Computed values

1. rhombohedral LaAlO3 (R-3c), interstitial Li, in the lowest form on its migration path: DFT-r2SCAN (remark: rough, as the host's stress is far from linear; depends on the cell's size; not checked against measurements) Ω<sub>rel</sub> for q = +1 with E<sub>F</sub> at the valence-band maximum 7.2 Å3, relaxation volume (charge state +1, electron reservoir at the CBM) 6.2 Å3
2. tetragonal germanium oxide, nearest-neighbor V<sub>Ge</sub>–W<sub>Ge</sub> pair, lowest-energy structure on the migration pathway: DFT-r2SCAN (remark: not checked against measurements) Ω<sub>rel</sub> for q = -2 with E<sub>F</sub> at the valence-band maximum 11.2 Å3, relaxation volume (charge state -2, electron reservoir at the CBM) -5.3 Å3
3. titanium (Ti) (P6<sub>3</sub>/mmc), Ar bound to a monovacancy, Ar adjacent to 12 Ti: DFT-r2SCAN (remark: rough, from a coarse k-mesh) relaxation volume ΔV<sub>rel</sub> 9.8 Å3
4. gallium(III) arsenide (GaAs), nearest-neighbor Sn<sub>Ga</sub>–N<sub>As</sub> pair, charge-state-specific ground-state geometry: DFT-r2SCAN Ω<sub>rel</sub> for q = -1 with E<sub>F</sub> at the valence-band maximum -9.5 Å3, relaxation volume (charge state -1, electron reservoir at the CBM) -27.3 Å3, sensitivity of the defect formation energy to biaxial tensile strain in the (001) plane, charge state -1, electron chemical potential at the VBM 49 meV/%, lowest slope of formation energy vs. tensile strain among defect orientations, uniaxial stress along [110], charge -1, Fermi level at the valence band maximum -30 meV/%, upper limit over orientations of the formation energy vs. tensile strain slope, uniaxial stress along [110], charge -1, Fermi energy at the valence band edge 79 meV/%
5. molybdenum monophosphide (MoP) (P-6m2), O bound to the Mo vacancy, 2 Mo and 4 P around the oxygen atom: DFT-r2SCAN (remark: rough, from a coarse k-mesh) relaxation volume ΔV<sub>rel</sub> 1.7 Å3
6. wolfram (W), nearest-neighbor V<sub>W</sub>–Pd<sub>W</sub> pair, lowest-energy structure on the migration pathway: RPBE (remark: the same calculation in PBEsol missed its lab check) relaxation volume ΔV<sub>rel</sub> -6.4 Å3
7. alpha-quartz silicon dioxide (P3<sub>2</sub>21), nearest-neighbor V<sub>Si</sub>–P<sub>Si</sub> pair, charge-state-specific ground-state geometry: DFT-r2SCAN (remark: depends on the cell's size; not checked against measurements) Ω<sub>rel</sub> for q = +1 with E<sub>F</sub> at the valence-band maximum -9.9 Å3, relaxation volume (charge state +1, electron reservoir at the CBM) 5.0 Å3
8. elemental silicon (Si), nearest-neighbor Se<sub>Si</sub>–Bi<sub>Si</sub> pair, charge-state-specific ground-state geometry: DFT-HSE06 Ω<sub>rel</sub> at q = 0 17.2 Å3, slope of the defect formation energy versus biaxial strain in the (001) plane (tensile positive) for charge state 0 -132 meV/%, lowest slope of formation energy vs. tensile strain among defect orientations, uniaxial stress along [110], charge 0 -86 meV/%, rate of change of the formation energy with uniaxial-stress tensile strain along [110], q = 0, highest value over orientations -38 meV/%
9. indium(III) phosphide (InP), Ru<sub>In</sub>, charge-state-specific ground-state geometry: DFT-r2SCAN Ω<sub>rel</sub> for q = +1 with E<sub>F</sub> at the valence-band maximum -15.9 Å3, relaxation volume (charge state +1, electron reservoir at the CBM) -2.2 Å3, sensitivity of the defect formation energy to biaxial tensile strain in the (001) plane, charge state +1, electron chemical potential at the VBM 61 meV/%, rate of change of formation energy with axial tensile strain, stress applied along [110] only, charge +1, electron chemical potential at the valence band maximum 30 meV/%
10. gallium(III) nitride (GaN), nearest-neighbor S<sub>N</sub>–Li<sub>Ga</sub> pair, charge-state-specific ground-state geometry: HSEsol (remark: not checked against measurements) Ω<sub>rel</sub> for q = +1 with E<sub>F</sub> at the valence-band maximum 11.9 Å3, relaxation volume (charge state +1, electron reservoir at the CBM) 17.8 Å3, sensitivity of the defect formation energy to biaxial tensile strain in the (001) plane, charge state +1, electron chemical potential at the VBM -320 meV/%, lowest slope of formation energy vs. tensile strain among defect orientations, uniaxial stress along [100], charge +1, Fermi level at the valence band maximum -111 meV/%, upper limit over orientations of the formation energy vs. tensile strain slope, uniaxial stress along [100], charge +1, Fermi energy at the valence band edge -99 meV/%
11. yttrium monosilicide (YSi) (Cmcm), nearest-neighbor V<sub>Y</sub>–C<sub>i</sub> pair, in a hole beside the vacant site: DFT-r2SCAN (remark: probably only metastable against splitting into two defects) defect relaxation volume (192-site supercell) 1.5 Å3, shortest defect–Si distance 1.95 Å, C–vacancy-centre distance 2.16 Å, Bader charge of the C defect atom -2.25 e
12. m-hafnium dioxide, nearest-neighbor Y<sub>Hf</sub>–Ta<sub>Hf</sub> pair, charge-state-specific ground-state geometry: DD-r2SCAN (remark: not checked against measurements) Ω<sub>rel</sub> for q = -1 with E<sub>F</sub> at the valence-band maximum 6.4 Å3, relaxation volume (charge state -1, electron reservoir at the CBM) 5.1 Å3
13. beta-trisilicon tetranitride, nearest-neighbor Ge<sub>Si</sub>–B<sub>Si</sub> pair, charge-state-specific ground-state geometry: DD-r2SCAN (remark: not checked against measurements) Ω<sub>rel</sub> at q = 0 -2.5 Å3
14. bixbyite scandium(III) oxide, nearest-neighbor H<sub>i</sub>–Mg<sub>Sc</sub> pair, charge-state-specific ground-state geometry: DFT-r2SCAN (remark: the pair may not be bound; not checked against measurements) Ω<sub>rel</sub> for q = -2 with E<sub>F</sub> at the valence-band maximum 3.0 Å3, relaxation volume (charge state -2, electron reservoir at the CBM) 0.3 Å3, minimum dE_f/dε over defect orientations for biaxial tensile strain in the (001) plane, q = -2, E<sub>F</sub> at the VBM -44 meV/%, largest (most positive) strain derivative of the formation energy among defect orientations, (001) biaxial tension, charge state -2, Fermi level at the valence band maximum -31 meV/%, lowest slope of formation energy vs. tensile strain among defect orientations, uniaxial stress along [110], charge -2, Fermi level at the valence band maximum -28 meV/%, upper limit over orientations of the formation energy vs. tensile strain slope, uniaxial stress along [110], charge -2, Fermi energy at the valence band edge 4 meV/%
15. platinum dialuminide (PtAl<sub>2</sub>) (Fm-3m), F<sub>i</sub>, most stable site, F next to 2 Al, host Pt displaced off the lattice sites: DFT-r2SCAN (remark: rough, from a coarse k-mesh) relaxation volume ΔV<sub>rel</sub> 11.5 Å3
16. wurtzite beryllia, nearest-neighbor V<sub>O</sub>–F<sub>O</sub> pair, charge-state-specific ground-state geometry: DFT-HSE06 (remark: not checked against measurements) Ω<sub>rel</sub> for q = +1 with E<sub>F</sub> at the valence-band maximum 0.2 Å3, relaxation volume (charge state +1, electron reservoir at the CBM) 8.2 Å3, sensitivity of the defect formation energy to biaxial tensile strain in the (001) plane, charge state +1, electron chemical potential at the VBM 66 meV/%, lowest slope of formation energy vs. tensile strain among defect orientations, uniaxial stress along [100], charge +1, Fermi level at the valence band maximum 18 meV/%, upper limit over orientations of the formation energy vs. tensile strain slope, uniaxial stress along [100], charge +1, Fermi energy at the valence band edge 28 meV/%